First-principles data

Compound  Case  Functional  Remark  Electric quadrupole coupling constant C_Q of the O-17 nucleus [MHz]  Electric-field-gradient (EFG) asymmetry η
InGaZnO4 (amorphous, quench rate = 270 K/ps)  O atom (bonded to 2 In and 1 Zn; 3.73 Å from the defect) at interstitial H (charge +1; as a hydroxyl; nearest metals Zn at 2.4 Å, Zn at 2.6 Å, In at 2.7 Å, Ga at 3.0 Å and In at 3.0 Å)  r2SCAN  such values missed their lab check; a learned potential made the glass; includes a lasting rearrangement of the glass  3.65  0.33